Within MACE-MPA-0 (machine-learned potential), CoMnLa2Si6 [Amm2, #38] is found to have a bulk modulus B of 112 GPa.
Within PET-OMat-S (machine-learned potential), In2Pd3W [P4/mmm, #123] is found to have a bulk modulus B of 143 GPa.
GaNi6Hf [P4/mmm, #123] was studied in PET-OMat-S (machine-learned potential), where its bulk modulus B equals 182 GPa.
In3Ni2RuMg3 [P-62m, #189] was studied in GGA-PBEsol, where its bulk modulus B equals 88 GPa.